Computed values

crystal & symmetry & theory & remark & result & lab value \\
\hline
Fe(100) (Im-3m) deposited on NaI(100) (Fm-3m) & - & r2SCAN+rVV10 with HSE06 band edges & this method failed a lab check: a barrier's change between two metals on one substrate & electron barrier 1.27 eV; hole barrier 3.20 eV & - \\
FeB-type TiSi & Pnma & r²SCAN & - & density 4.28 g/cm³; energy above competing phases -45 meV/atom; cohesive energy 5.47 eV/atom; states at Fermi level 0.24 per eV per atom & density = 4.21 g/cm³ (X-ray) \\